Simulation summary

Formula; Symmetry; Case; Method; Remark; Result
amorphous indium gallium zinc oxide with an atomic ratio of In:Ga:Zn = 1:2:1; -; "O atom (bonded to 3 Ga; 3.84 Å from the defect) at an O vacancy (charge +2; the missing O was bonded to 1 In, 1 Ga and 1 Zn; nearest metals In at 2.1 Å, Zn at 2.3 Å, Ga at 2.6 Å, Ga at 3.7 Å and Ga at 3.9 Å)"; LAK on r2SCAN geometries; "such values missed their lab check; a learned potential made the glass"; quadrupole coupling C_Q of ¹⁷O 4.84 MHz
bare monoclinic ZrO2(-111); -; "S atom (bonded to 2 H, and to Zr of the surface; donating an H bond to O) of intact adsorbed H2S, coverage 0.75 per nm²"; PBEsol ΔSCF on r2SCAN+rVV10 geometries; "not checked against measurements; at best metastable, as a reacted form is lower"; core-level S 2p3/2 binding-energy shift (relative to S bonded to 2 H in gaseous H2S) -1.48 eV
TiSi2; Cmcm; isolated 1.58 nm thick (010) slab, 11 atomic layers, both faces Si-terminated and cut 1.99 Å above the next Ti layer; PBEsol on rescaled r2SCAN geometries; this method missed its lab check on elements' work functions; work function 5.21 eV
bare (0001) face of beta-Si3N4; -; "C atom (in C5H5Mg; bonded to H and 2 C, and to N of the surface) of reacted MgCp2 (split into C5H5Mg (on N and Si) and C5H5 (on Si)), coverage 0.67 per nm²"; r2SCAN ΔSCF on r2SCAN+rVV10 geometries; "its lab check passed, but had no case like this; the surface is metastable, as it has a lower form; other products may be lower"; core-level C 1s binding energy (from the vacuum level of the adsorbate-free surface, calibrated to one measured line) 291.58 eV
clean anatase-TiO2(101) slab; -; intact adsorbed SiMe3(OMe), coverage 0.86 per nm²; r2SCAN on r2SCAN+rVV10 geometries; -; shift of the vacuum level by the adsorbate (relative to the adsorbate-free surface) -0.97 eV
the reaction CH3N(CH3)CH2CH2N(CH2)CH2* → CH3N(CH3)CH2CH2NCH2* + CH2* on Co/Si-terminated CoSi2(110); -; -; r2SCAN+rVV10//rev-vdW-DF2; the same calculation in rev-vdW-DF2 missed its lab check; activation barrier from the adsorbed reactant 0.62 eV
WC; P-6m2; F bound to the C vacancy, F next to 6 W and 8 C; PBEsol on rescaled r2SCAN geometries; not checked against measurements; "binding energy of interstitial F to the vacancy (positive if they attract, without zero-point energy) 4.48 eV; binding energy of interstitial F to the vacancy (positive if they attract, with zero-point energy from r2SCAN) 4.54 eV"
TiAl3; I4/mmm; D022 structure, in shear on (001) along [110], other stresses relaxed; r2SCAN meta-GGA; -; shear modulus (at small strain) 105 GPa